Calculated properties

[r²SCAN] Ga2O3 in the amorphous state, Ga atom (bonded to 6 O; 3.94 Å from the defect) at interstitial H (charge -1; as H on metal; nearest metals Ga at 1.7 Å, Ga at 1.8 Å, Ga at 2.6 Å, Ga at 2.9 Å and Ga at 3.2 Å) (remark: not checked against measurements; a learned potential made the glass; usually not the lowest form at this charge; without the cell's charged background, about 0.2 eV higher per unit of positive charge; with the core hole its sign may differ): initial-state Ga 1s core-level shift (CLS) from the mean Ga binding energy in the defect-free film = -0.15 eV, initial-state Ga 1s core-level binding energy shift relative to the same atom in the defect-free structure = -0.25 eV
[r²SCAN] a-InGaO (In:Ga = 1:5), Ga atom (bonded to 4 O; 2.55 Å from the defect) at interstitial H (charge +1; as a hydroxyl; nearest metals Ga at 2.4 Å, Ga at 2.5 Å, Ga at 2.6 Å, In at 2.8 Å and Ga at 2.8 Å) (remark: not checked against measurements; a learned potential made the glass; without the cell's charged background, about 0.2 eV higher per unit of positive charge; with the core hole its sign may differ): initial-state Ga 1s core-level shift (CLS) from the mean Ga binding energy in the defect-free film = 0.45 eV, initial-state Ga 1s core-level binding energy shift relative to the same atom in the defect-free structure = 0.27 eV
[r²SCAN] a-GaZnO (Ga:Zn = 1:2), Ga atom (neighbours O at 1.87, 1.90, 2.04 and 2.04 Å; H at 1.66 Å; nearest metal Zn at 2.96 Å; 1.66 Å from the defect) at interstitial H (charge -1; as H on metal; nearest metals Ga at 1.7 Å, Zn at 1.7 Å, Ga at 2.6 Å, Zn at 2.9 Å and Zn at 3.3 Å) (remark: not checked against measurements; a learned potential made the glass; usually not the lowest form at this charge; without the cell's charged background, about 0.2 eV higher per unit of positive charge; with the core hole its sign may differ): initial-state Ga 1s core-level shift (CLS) from the mean Ga binding energy in the defect-free film = 0.37 eV, initial-state Ga 1s core-level binding energy shift relative to the same atom in the defect-free structure = 0.68 eV
[r²SCAN] In-Ga-Zn oxide (amorphous, 3:2:1 metal atomic ratio), Ga atom (bonded to 4 O; 3.95 Å from the defect) at an O vacancy (charge +2; the missing O was bonded to 1 In, 1 Ga and 2 Zn; nearest metals In at 2.2 Å, Zn at 2.3 Å, Ga at 2.5 Å, Zn at 2.6 Å and In at 3.6 Å) (remark: not checked against measurements; a learned potential made the glass; includes a lasting rearrangement of the glass; without the cell's charged background, about 0.2 eV higher per unit of positive charge; with the core hole its sign may differ): initial-state Ga 1s core-level shift (CLS) from the mean Ga binding energy in the defect-free film = 0.48 eV, initial-state Ga 1s core-level binding energy shift relative to the same atom in the defect-free structure = 0.27 eV
[r²SCAN] amorphous In-Ga oxide (In:Ga = 1:2), Ga atom (bonded to 5 O; 3.91 Å from the defect) at an O vacancy holding one H (charge -1; as H on metal; the missing O was bonded to 1 In and 3 Ga; nearest metals Ga at 1.7 Å, Ga at 1.9 Å, Ga at 2.2 Å, In at 2.5 Å and Ga at 3.4 Å) (remark: not checked against measurements; a learned potential made the glass; it may ionize in a larger cell; metals trap two of the electrons, and in HSE06 such forms are almost never as stable as charge +1; without the cell's charged background, about 0.2 eV higher per unit of positive charge; with the core hole its sign may differ): initial-state Ga 1s core-level shift (CLS) from the mean Ga binding energy in the defect-free film = -0.27 eV, initial-state Ga 1s core-level binding energy shift relative to the same atom in the defect-free structure = 0.10 eV
[r²SCAN] amorphous In-Ga-Zn oxide (In:Ga:Zn = 1:3:6), Ga atom (bonded to 4 O; 2.90 Å from the defect) at an O vacancy holding two H (charge +2; as one H on metal and a hydroxyl; the missing O was bonded to 1 Ga and 3 Zn; nearest metals Ga at 1.6 Å, Zn at 2.1 Å, Zn at 2.1 Å, Zn at 2.6 Å and In at 3.4 Å) (remark: not checked against measurements; a learned potential made the glass; without the cell's charged background, about 0.2 eV higher per unit of positive charge; with the core hole its sign may differ): initial-state Ga 1s core-level shift (CLS) from the mean Ga binding energy in the defect-free film = 0.05 eV, initial-state Ga 1s core-level binding energy shift relative to the same atom in the defect-free structure = 0.04 eV
[r²SCAN] In-Ga-Zn oxide (amorphous, 1:2:1 metal atomic ratio), Ga atom (bonded to 4 O; 3.75 Å from the defect) at interstitial H (charge -1; as a hydroxyl; nearest metals Zn at 2.3 Å, Zn at 2.4 Å, Zn at 2.6 Å, Ga at 2.8 Å and Ga at 3.5 Å) (remark: not checked against measurements; a learned potential made the glass; metals trap two of the electrons, and in HSE06 such forms are almost never as stable as charge +1; includes a lasting rearrangement of the glass; without the cell's charged background, about 0.2 eV higher per unit of positive charge; with the core hole its sign may differ): initial-state Ga 1s core-level shift (CLS) from the mean Ga binding energy in the defect-free film = 0.80 eV, initial-state Ga 1s core-level binding energy shift relative to the same atom in the defect-free structure = 0.28 eV
[r²SCAN] a-InGaO (In:Ga = 1:1), Ga atom (bonded to 4 O; to 5 O without the defect; 2.31 Å from the defect) at an O vacancy holding one H (charge +1; as H on metal; the missing O was bonded to 3 Ga; nearest metals Ga at 1.7 Å, Ga at 2.0 Å, Ga at 2.3 Å, Ga at 3.3 Å and In at 3.5 Å) (remark: not checked against measurements; a learned potential made the glass; without the cell's charged background, about 0.2 eV higher per unit of positive charge; with the core hole its sign may differ): initial-state Ga 1s core-level shift (CLS) from the mean Ga binding energy in the defect-free film = 0.10 eV, initial-state Ga 1s core-level binding energy shift relative to the same atom in the defect-free structure = 0.12 eV